DFT results

| Crystal | Symmetry | Case | Method | Remark | Result |
|---|---|---|---|---|---|
| NbB2 | No. 191 | Cl diffusing interstitially, along the [001] axis of most rapid transport, exposed to HCl and H2 at 1 bar each, treated as a dilute solid solution with no compound precipitation | r²SCAN+rVV10 + harmonic transition-state theory on rescaled r²SCAN geometries and vibrations | not checked against measurements; the real crystal is probably full of vacancies, unlike this ideal one; the small cell strains the interstitial, raising its energy; the small cell strains the saddle, raising its energy | log₁₀ of the permeability Φ (atoms m⁻¹ s⁻¹) at 100 °C -157.3; log₁₀ of the permeability Φ (atoms m⁻¹ s⁻¹) at 400 °C -79.6; log₁₀ of the permeability Φ (atoms m⁻¹ s⁻¹) at 800 °C -43.5 |
| W | No. 223 | Br diffusing interstitially, p(Br2) = 1 bar, dilute-solution approximation, compound formation neglected | r²SCAN+rVV10 + harmonic transition-state theory on rescaled r²SCAN geometries and vibrations | not checked against measurements; the small cell strains the saddle, raising its energy | log₁₀ of the permeability Φ (atoms m⁻¹ s⁻¹) at 100 °C -116.3; log₁₀ of the permeability Φ (atoms m⁻¹ s⁻¹) at 400 °C -56.8; log₁₀ of the permeability Φ (atoms m⁻¹ s⁻¹) at 800 °C -29.1 |
| AlTiN2 | No. 141 | He diffusing interstitially, along the fastest direction [001], He pressure of 1 bar, assuming a dilute solution and no compound formation | RPBE + harmonic transition-state theory on rescaled r²SCAN geometries and vibrations | not checked against measurements | log₁₀ of the permeability Φ (atoms m⁻¹ s⁻¹) at 100 °C -58.1; log₁₀ of the permeability Φ (atoms m⁻¹ s⁻¹) at 400 °C -25.1; log₁₀ of the permeability Φ (atoms m⁻¹ s⁻¹) at 800 °C -9.8 |
| AlIr | No. 221 | I diffusing interstitially, p(HI) = p(H2) = 1 bar, assuming a dilute solution and no compound formation | PBEsol + harmonic transition-state theory on rescaled r²SCAN geometries and vibrations | not checked against measurements; the real crystal is probably full of vacancies, unlike this ideal one; the small cell strains the interstitial, raising its energy; the small cell strains the saddle, raising its energy | log₁₀ of the permeability Φ (atoms m⁻¹ s⁻¹) at 100 °C -177.5; log₁₀ of the permeability Φ (atoms m⁻¹ s⁻¹) at 400 °C -90.9; log₁₀ of the permeability Φ (atoms m⁻¹ s⁻¹) at 800 °C -50.6 |
| TaN | No. 189 | F diffusing interstitially, F replacing and ejecting N, fastest direction, almost isotropic, under 1 bar of F2, assuming dilute solution and no compound | RPBE + harmonic transition-state theory on rescaled r²SCAN geometries and vibrations | not checked against measurements; a lower path may have been missed; beyond the dilute limit, so only a formal value | log₁₀ of the permeability Φ (atoms m⁻¹ s⁻¹) at 100 °C -32.4 |
| Al3Sc | Pm-3m | S migration by the interstitial mechanism, under 1 bar each of H2S and H2, as if the solution stayed dilute and no compound formed | r²SCAN+rVV10 + harmonic transition-state theory on rescaled r²SCAN geometries and vibrations | not checked against measurements | log₁₀ of the permeability Φ (atoms m⁻¹ s⁻¹) at 400 °C -2.3 |
| TiSi2 | No. 63 | P diffusing interstitially, kick-out configuration with P in place of Si at the energy minimum, transport along the fastest axis [001], 1 bar P2 atmosphere, hypothetical dilute solution with no compound forming | RPBE + harmonic transition-state theory on rescaled r²SCAN geometries and vibrations | not checked against measurements; the lowest interstitial has a host atom off its site, which may take a high barrier to reach; in the undisturbed crystal it would dissolve less, bind to vacancies more strongly and perhaps move faster; one saddle of the network is mostly a move of host atoms, with an assumed prefactor; a lower path may have been missed; reaching this path from the most stable site may cost more | log₁₀ of the permeability Φ (atoms m⁻¹ s⁻¹) at 100 °C -41.4; log₁₀ of the permeability Φ (atoms m⁻¹ s⁻¹) at 400 °C -15.4; log₁₀ of the permeability Φ (atoms m⁻¹ s⁻¹) at 800 °C -3.2 |
| Au | Fm-3m | C migration by the interstitial mechanism, under 1 bar each of CH4 and H2, as if the solution stayed dilute and no compound formed | PBEsol + harmonic transition-state theory on rescaled r²SCAN geometries and vibrations | the same calculation in r2SCAN missed its lab check on diffusivities | log₁₀ of the permeability Φ (atoms m⁻¹ s⁻¹) at 100 °C -47.5; log₁₀ of the permeability Φ (atoms m⁻¹ s⁻¹) at 400 °C -13.8; log₁₀ of the permeability Φ (atoms m⁻¹ s⁻¹) at 800 °C 2.1 |